Computed values

monoclinic ZrO2 (P21/c), La on Zr's site next to Sc on Zr's site, charge -1, spin 1/2, about C1 symmetry, nucleus: Zr with 7 O at 2.03 to 2.35 Å, 3.84 Å from the atom with the most spin | PBEsol on HSE06 geometries (remark: this charge is never the stable one; the isotropic part is numerically unsure by about 3 MHz; the isotropic part lacks core polarization) | isotropic ⁹¹Zr hyperfine coupling a: -0.39 MHz
ZrHfO4 (Pc, no. 7), Sc-C pair (ScHf–CO), polar orthorhombic phase, Hf and Zr in alternate (001) planes, charge 0, spin 1/2, on the O site with 2 Hf and 1 Zr at a mean 2.11 Å, about C1 symmetry, nucleus: Zr with 6 O at 2.04 to 2.34 Å and 1 C at 2.36 Å, 2.36 Å from the atom with the most spin | PBEsol on HSE06 geometries (remark: this charge is never the stable one; the isotropic part is numerically unsure by about 3 MHz; the isotropic part lacks core polarization) | isotropic ⁹¹Zr hyperfine coupling a: -76.4 MHz
ZrSiO4 (I4_1/amd, no. 141), P-N pair (PSi–NO), charge +1, spin 1/2, about Cs symmetry, nucleus: Zr with 7 O at 2.12 to 2.42 Å and 1 N at 2.33 Å, 2.33 Å from the atom with the most spin | PBEsol on HSE06 geometries (remark: the isotropic part is numerically unsure by about 3 MHz; the isotropic part lacks core polarization) | isotropic ⁹¹Zr hyperfine coupling a: 6.59 MHz